When the reaction O-H* + HfCl4 → O-HfCl3* + HCl at a full inhibitor layer of pinacolborane (bound by HBpin + H* → BC6H12O2* + H2; 3.3 per nm²), less one molecule per cell, on amorphous HfO2 with 6.7×10¹⁴ OH/cm² (in-plane cell area 1.19 nm², pressure of the gas 10 Pa) is calculated with transition-state theory on optB88-vdW//r²SCAN+rVV10 (remark: not checked against measurements; from a constrained structure, not a true saddle; one patch of a glass that a learned potential made; the rate leaves out the wait in a deeper state, so may be far too fast; the top may be a constrained point on the way into the layer; with estimated vibrations), the Arrhenius activation energy of the reaction from the adsorbed state at 250 °C is 0.14 eV, the log10(k/s⁻¹) from the adsorbed state at 250 °C is 11.1, the log10 of the reverse rate constant in s⁻¹ at 250 °C is 8.6 and the log10 of the probability of reaction per gas-surface collision at 250 °C is 0.0.
When tetrakis(dimethylamido)hafnium adsorbed on a full inhibitor layer of isopropanol (bound by iPrOH → C3H7O* + ½ H2; 3.4 per nm²) on Cu(111) (clean surface) (in-plane cell area 1.48 nm², pressure of the gas 10 Pa) is calculated with transition-state theory on r²SCAN+rVV10 (remark: not checked against measurements; with estimated vibrations), the log10 of the fractional coverage of physisorbed or chemisorbed intact molecules in equilibrium with the gas at 250 °C, not counting reactions is -9.9.
We ran optB88-vdW//r²SCAN+rVV10 on bis(ethylcyclopentadienyl)ruthenium adsorbed on a full inhibitor layer of 1-octanethiol (bound by OctSH → C8H17S* + ½ H2; 5.6 per nm²), less one molecule per cell, on clean TiN(100) (1.78 nm² periodic slab model) (remark: not checked against measurements; the reference layer relaxed to a lower form) and found that its E_ads of the molecule (negative = bound) is -0.79 eV.
We ran transition-state theory on rev-vdW-DF2//r²SCAN+rVV10 on tetrakis(ethylmethylamido)hafnium adsorbed on α-cristobalite SiO2(101) with 4.9 Cl per nm² (1.63 nm² cell) (remark: not checked against measurements) and found that its log10 of the first-order rate constant for molecular desorption in s⁻¹ at 150 °C is 12.9.
When the reaction Ru(acac)3 → Ru(acac)2* + acac* (Ru(acac)3 = tris(acetylacetonato)ruthenium) at a full inhibitor layer of aniline (bound by aniline → C6H6N* + ½ H2; 1.9 per nm²) on Ru(0001) (clean surface) (in-plane cell area 1.57 nm², pressure of the gas 10 Pa) is calculated with transition-state theory on r²SCAN+rVV10 (remark: not checked against measurements; an unconfirmed saddle; the product can fall back, so it assumes a further step that takes 1 s; with estimated vibrations), the log10 of the site-normalised net rate (s⁻¹) at 150 °C, parallel reactions not considered is -13.2, the log10 of the site-normalised net rate (s⁻¹) at 250 °C, parallel reactions not considered is -14.2 and the log10 of the site-normalised net rate (s⁻¹) at 350 °C, parallel reactions not considered is -14.9.
When tricarbonyl(cycloheptatriene)molybdenum adsorbed on a full inhibitor layer of pyridine (bound by pyridine → C5H4N* + ½ H2; 4.7 per nm²), less one molecule per cell, on W(110) (clean surface) (1.48 nm² periodic slab model) is calculated with optB88-vdW//r²SCAN+rVV10 (remark: not checked against measurements), the E_ads of the molecule (negative = bound) is -1.00 eV.
We ran transition-state theory on r²SCAN+rVV10 on the reaction N-[C6H12BO2]* + Ru(EtCp)2 → N-Ru(EtCp)* + [C6H12BO2]EtCp (Ru(EtCp)2 = bis(ethylcyclopentadienyl)ruthenium) at a full inhibitor layer of pinacolborane (bound by HBpin + H* → BC6H12O2* + H2; 1.7 per nm²), less one molecule per cell, on amorphous Si3N4 with 4.3 NH2 and 4.3 NH per nm² (1.16 nm² cell, gas at 10 Pa) (remark: not checked against measurements; from a constrained structure, not a true saddle; its edge-sharing tetrahedra may be unusually reactive; one patch of a glass that a learned potential made; the slab has a lower form; with estimated vibrations) and found that its log10 of the frequency factor for reaction of the adsorbed molecule in s⁻¹ at 250 °C is 12.9 and its log10(k/s⁻¹) from the adsorbed state at 250 °C is -45.9.